First-principles data

Within DFT (r2SCAN), an additional rhenium atom in the amorphous TaN matrix (inserted into the largest voids, then relaxed, average over sites) (remark: a learned potential made the glass) is found to have a net Bader charge on Re at the saddle point of the lowest-barrier jump of 0.25 e, a Bader volume of Re at the transition state of the easiest hop of 17.5 Å³, a magnetic moment of Re at the easiest hop's saddle of 0.0 μB and a nearest-neighbor distance of Re at the saddle point of the lowest-barrier hop of 2.07 Å.

Within rev-vdW-DF2 on r2SCAN+rVV10 geometries, a lone ruthenium (Ru) atom on free-standing monolayer h-BN with a six-atom vacancy (one ring) singly H-terminated at each of 6 rim atoms (remark: the same calculation in r2SCAN+rVV10 missed its lab check; the atom pulls one of the sheet's from its place) is found to have a ΔETS for atom permeation, referenced to the gas-phase atom of -1.82 eV and a saddle-point energy for permeation through the sheet, relative to an adatom on the pristine sheet of -0.66 eV.

I-for-N substitution in a suspended h-BN monolayer was studied in hybrid DFT (HSE06) (remark: not checked against measurements), where its formation energy when neutral (from solid I and N2 gas) equals 5.96 eV.

The (112̄0) inversion domain boundary with the IDB* structure in AsIn (P6₃mc) was studied in LDA on r2SCAN geometries (remark: not checked against measurements), where its fault energy per unit area equals 187 mJ/m².

A Fe substitutional on Zn in wurtzite OZn (P6₃mc) (charge state +1, 5 unpaired electrons, free-carrier scattering neglected, directionally averaged) was studied in HSE06 (partly with r2SCAN force constants) + T-matrix and Boltzmann transport (remark: the same calculation in r2SCAN missed its lab check on dopants that give free carriers; the defect's scattering is probably a little low; leaves out scattering by the defect's spin or reorientation), where its kL (300 K, defect conc. 1e17 cm⁻³) equals 54.1 W/mK, its phonon heat conductivity for 1 × 10¹⁸ defects per cubic centimetre at room temperature equals 54.1 W/mK, its lattice thermal conductivity (LTC) with 1 × 10^19 defects/cm^3 at room temperature equals 53.7 W/mK, its κph (T = 300 K, N_def = 1 × 10²⁰ cm⁻³) equals 50.2 W/mK and its lattice thermal conductivity at room temperature for a defect concentration of 1 × 10²¹ cm⁻³ equals 34.7 W/mK.

the reaction O2* → 2 O* on Ru(0001) precovered with 1.3 chd per nm² (1.59 nm² cell, chd: 1,3-cyclohexadiene) was studied in harmonic transition-state theory on optB88-vdW//rev-vdW-DF2 (remark: the same calculation in rev-vdW-DF2 missed its lab check on clean surfaces' barriers; the search may have missed a lower arrangement of the layer; any barrier to entering the layer is left out; the saddle is mainly another motion than the bond's breaking), where its log10 of the unblocked reaction probability per gas-surface encounter at 300 °C (no blocking by the layer) equals 0.0.

Within HISS, an O vacancy with added Cl near the interface of amorphous HfO2 on amorphous InGa3Zn2O8 (0.7 Å into the amorphous InGa3Zn2O8 from interface 1) (remark: one site in one model; a nearby site is lower; a lower state of another sort isn't counted; a lower structure may be missing; not checked against measurements) is found to have a reaction energy for defect passivation using Cl₂ molecules as source or sink of atoms, Fermi level at the middle of the amorphous InGa₃Zn₂O₈ band gap (exothermic negative) of -0.18 eV and a passivation energy relative to HCl less 1/2 H₂, EF at midgap of amorphous InGa₃Zn₂O₈ (negative if exothermic) of 0.83 eV.

Within LAK on r2SCAN geometries, an In atom (bonded to 4 O; to 5 O without the defect; 2.63 Å from the defect) at an O vacancy holding one H (charge +1; as H on metal; the missing O was bonded to 3 In and 1 Zn; nearest metals Zn at 1.9 Å, In at 2.2 Å, In at 2.3 Å, In at 2.7 Å and Zn at 3.6 Å) in amorphous indium gallium zinc oxide with an atomic ratio of In:Ga:Zn = 1:1:2 (remark: such values missed their lab check, which had only other elements; a learned potential made the glass; includes a lasting rearrangement of the glass) is found to have a QCC C_Q for In-115 of -350 MHz.

The etch step (*N)SnF3 + HCl(g) → *NH + SnClF3(g) (HCl breaking the last Sn-N back bond; once the site has reacted with 2 HF; Sn in place of the reacting Si atom; the site also has a dative bond to *NH; the site also has a dative bond to *NH2) on β-Si3N4(0001) with 6.0 NH2 and 6.0 NH per nm² (1.50 nm² cell) was studied in rev-vdW-DF2//r2SCAN+rVV10 (remark: r2SCAN+rVV10 missed its lab check on barriers; a higher saddle may lie on the way; the saddle covers only a later part of the step; the saddle covers only part of the step), where its reverse barrier from the adsorbed products equals 1.35 eV.

Within DFT (PBEsol), the band of the symmetric Si-H stretch of SiH2 bonded to Ge and Si (one mode per cell) at the reacting site after the step Si2H6(g) → Si2H5* + H* (at neighbouring atoms of two dimers in one row (bare Ge and bare Ge)) on bare germanium (001) surface with a 2×1 reconstruction (cell covering 2.6 square nanometres) (remark: not checked against measurements; the product may have lower forms; rough, from few k-points) is found to have a per-cell infrared absorption intensity summed over x and y in the surface plane of 19 km/mol.

Within r2SCAN+rVV10, Ir ad-cluster of 5 atoms on Ir(111) (unreacted with the surface) (remark: this method missed its lab check; the program warned about an electronic state) is found to have an energy of the heaped or upright form less the flat-lying form of 0.75 eV.

Within rev-vdW-DF2, substitutional Ru at a site 2.2 Å below the Nb(110) surface is found to have a h_Ru above the clean-surface top atomic plane of -2.27 Å, an off-center displacement of Ru of 0.03 Å, a distance from the ruthenium atom to its nearest niobium neighbor of 2.71 Å, a Ru Bader charge of -1.19 e and a maximum host-atom displacement Δr_max of 0.10 Å.